Q: What does ωB97X-D3(BJ) give for the gas-phase Hf(N(CH₃)₂)4/SiHCl₃ silylation transition state leading to Hf(N(CH₃)₂)3(SiCl₃) + HN(CH₃)₂ (singlet path)?
A: The incipient H–N bond distance is 1.35 Å and the Mayer's bond order for the nascent hydrogen-nitrogen bond is 0.27.